Simulation summary

Task: estimate the r2SCAN+rVV10 result for a neutral F vacancy defect (site 3 of 3) in monoclinic chromium(V) fluoride (CrF5) (C2/c) (36 atoms per supercell).
Answer: M_tot per cell 7 μB and maximum local spin moment 1.553 μB

Q: What does PBEsol give for C substituting for O (site 1 of 2) in ZnTa2O6 (P42/mnm) (8.33% C)?
A: The M_tot per cell is 2 μB.

Task: estimate the PBEsol result for In on the Nb site in rhombohedral potassium metaniobate (substitution level 1/7) (remark: doubtful).
Answer: M_tot per cell 1.999 μB

Q: What does LDA+U give for Co on the Li site (site 1 of 3) in rhombohedral Li7TaO6 (R3) (substitution level 1/14)?
A: The M_tot per cell is 2 μB and the maximum local spin moment is 1.880 μB.

Q: What does r2SCAN give for Mo on the vanadium site in monoclinic SrAgVO4 (P2_1/m) (substitution level 1/4)?
A: The M_tot per cell is 1 μB and the maximum local spin moment is 0.357 μB.

Q: What does PBEsol+SOC give for a neutral vanadium vacancy defect in cubic CaCo3V4O12 (Im-3) (40 atoms per supercell) (remark: doubtful: the cells may be in different spin or electronic states, so their differences needn't come from the stated change)?
A: The M_tot per cell is 15.43 μB and the maximum local spin moment is 2.436 μB.

Task: estimate the SCAN+rVV10 result for Hf on the W site in beta-tungstic oxide (Pbcn) (substitution level 1/8) (remark: doubtful: the k-mesh, or the interpolation on it, may be too coarse).
Answer: M_tot per cell 2 μB and maximum local spin moment 0.156 μB

Task: estimate the mBEEF result for Sb on the Se site (next to 1 Cu and 2 In) in tetragonal CuIn4AlSe8 (P-42m) (substitution level 1/16) (remark: doubtful).
Answer: M_tot per cell 0.333 μB and maximum local spin moment 0.080 μB

Task: estimate the r2SCAN+rVV10 result for Co on the Cu site in 3R β-CuCNS (dopant: Co, 25%).
Answer: M_tot per cell 2 μB and maximum local spin moment 1.778 μB

Q: What does HSE06 give for Ti on the Ir site in cubic NaBaIrH6 (F-43m) (substitution level 1/4)?
A: The M_tot per cell is 1 μB and the maximum local spin moment is 0.550 μB.

Task: estimate the MGGAC result for a neutral Al vacancy defect (4-fold site) in monoclinic InAl2B3N6 (Cm) (36 atoms per supercell) (remark: doubtful: the moment doesn't fit the electron count, so bands are partly filled on this k-mesh).
Answer: M_tot per cell 2.328 μB and maximum local spin moment 0.535 μB

Q: What does LDA give for Ru on the Zn site (site 3 of 5) in monoclinic zinc(II) sulfide (ZnS) (Cm) (substitution level 1/15) (remark: doubtful: a missing or small moment may come from starting with too little spin, or none)?
A: The M_tot per cell is 2 μB and the maximum local spin moment is 1.130 μB.

Task: estimate the AM05 result for a neutral native Ba interstitial in trigonal BaRhBiO6 (P312) (27 atoms per supercell).
Answer: M_tot per cell 4 μB and maximum local spin moment 0.725 μB

Q: What does r2SCAN give for K substituting for Sr in SrGd2O4 (Fd-3m) (1 in 4)?
A: The M_tot per cell is 55 μB and the maximum local spin moment is 6.732 μB.

Q: What does MS0 give for Cd on the Li site in cubic trilithium niobate (Li3NbO4) (I-43m) (substitution level 1/12)?
A: The M_tot per cell is 0.999 μB and the maximum local spin moment is 0.677 μB.

Q: What does PBEsol give for a neutral La vacancy defect in trigonal LaYCN2O2 (P3m1) (28 atoms per supercell)?
A: The M_tot per cell is 3 μB and the maximum local spin moment is 0.492 μB.

Task: estimate the r2SCAN result for Sb substituting for Se (next to 3 Cd and 1 Mg) in MgCd6ZnSe8 (P-42m) (1 in 16) (remark: doubtful).
Answer: M_tot per cell 0.333 μB and maximum local spin moment 0.109 μB

Task: estimate the r2SCAN result for Au on the Mg site (site 1 of 3) in orthorhombic Mg2ZnO3 (Cmmm) (substitution level 1/16).
Answer: M_tot per cell 1 μB and maximum local spin moment 0.525 μB

Task: estimate the SCAN+rVV10 result for Ag on the Ti site in tetragonal lead titanium oxide (P4mm) (substitution level 1/8) (remark: doubtful: the moment doesn't fit the electron count, so bands are partly filled on this k-mesh).
Answer: M_tot per cell 0.852 μB and maximum local spin moment 0.373 μB

Q: What does PBEsol give for a neutral F vacancy defect in trigonal SrZn2F6 (P-31m) (27 atoms per supercell)?
A: The M_tot per cell is 1 μB and the maximum local spin moment is 0.082 μB.

Task: estimate the r2SCAN+rVV10 result for a neutral Y vacancy in Y2SSeH2 (P-3m1) (24-atom cell) (remark: doubtful: the moment doesn't fit the electron count, so bands are partly filled on this k-mesh).
Answer: M_tot per cell 2.778 μB and maximum local spin moment 0.435 μB

Q: What does rVV10 give for O substituting for F (site 3 of 5) in HPb2PF10 (P-1) (5% O)?
A: The M_tot per cell is 1 μB and the maximum local spin moment is 0.905 μB.

Task: estimate the WC result for W on the Mo site in hexagonal Mo2Ru3Ni (P-6m2) (dopant: W, 25%) (remark: doubtful).
Answer: M_tot per cell 0.001 μB and maximum local spin moment 0.002 μB

Task: estimate the PBEsol result for a neutral In-on-As antisite (site 2 of 2) in In6P2As3Sb (P-4m2) (24-atom cell) (remark: doubtful).
Answer: M_tot per cell 0.392 μB and maximum local spin moment 0.054 μB

Task: estimate the LDA result for a neutral Ca-on-Cr antisite defect in triclinic CaCrP2O7 (P-1) (44 atoms per supercell) (remark: not the ground state).
Answer: M_tot per cell 12 μB and maximum local spin moment 3.971 μB

Q: What does TM give for S on the I site (site 1 of 3) in monoclinic CsBe2I5 (C2) (substitution level 1/20)?
A: The M_tot per cell is 1 μB and the maximum local spin moment is 0.411 μB.

Task: estimate the LDA result for As on the Se site in triclinic K2SnSeTe (P-1) (substitution level 1/6) (remark: doubtful).
Answer: M_tot per cell 0.002 μB and maximum local spin moment 0.001 μB

Q: What does r2SCAN give for Mn substituting for Ga in hexagonal YGaO3 (P63cm) (1 in 6)?
A: The M_tot per cell is 4 μB and the maximum local spin moment is 3.377 μB.

Task: estimate the LDA result for a neutral Ga vacancy defect (site 2 of 5) in trigonal Ga5AlAsSb5 (P3m1) (36 atoms per supercell) (remark: doubtful).
Answer: M_tot per cell 0.286 μB and maximum local spin moment 0.025 μB

Q: What does PBEsol give for orthorhombic CdGa6N2P5 (Imm2) (short dopant–dopant distance) (remark: doubtful: the moment doesn't fit the electron count, so bands are partly filled on this k-mesh)?
A: The M_tot per cell is 0.500 μB and the maximum local spin moment is 0.075 μB.

Task: estimate the PBEsol result for Cu substituting for Si (site 5 of 8) in 24R-SiC (R3m) (12.5% Cu) (remark: doubtful).
Answer: M_tot per cell 0.114 μB and maximum local spin moment 0.031 μB

Q: What does r2SCAN give for C on the Ga site (site 2 of 2) in beta-gallium sesquiselenide (substitution level 1/12)?
A: The M_tot per cell is 1 μB and the maximum local spin moment is 0.496 μB.